Simulation summary

* rhombohedral Cd₅Hg₂S₆Se (R3m): PET-OMat-S+D3(BJ) (machine-learned potential) elastic constant C44 14.09 GPa, Poisson's ratio (Hill average) 0.370, longitudinal speed of sound in a polycrystal 3.717 km/s, transverse speed of sound in a polycrystal 1.690 km/s, elastic Debye temperature 191.8 K
* rhombohedral Y₃O₂ (R3̄m), lattice parameters set to Y₃N₂ values: r2SCAN elastic constant C44 41.18 GPa, Poisson's ratio (Hill average) 0.260, longitudinal speed of sound in a polycrystal 5.167 km/s, transverse speed of sound in a polycrystal 2.941 km/s, elastic Debye temperature 367.9 K
* trigonal In₂B₆N₅P₃ (P3m1): MACE-MPA-0 (machine-learned potential) elastic constant C44 50.25 GPa, Poisson's ratio (Hill average) 0.414, longitudinal speed of sound in a polycrystal 7.415 km/s, transverse speed of sound in a polycrystal 2.839 km/s, elastic Debye temperature 440.6 K
* tetragonal V₅RuGe₂ (P4̄m2): MACE-MPA-0 (machine-learned potential) elastic constant C44 75.27 GPa, Poisson's ratio (Hill average) 0.298, longitudinal speed of sound in a polycrystal 6.103 km/s, transverse speed of sound in a polycrystal 3.275 km/s, elastic Debye temperature 459.9 K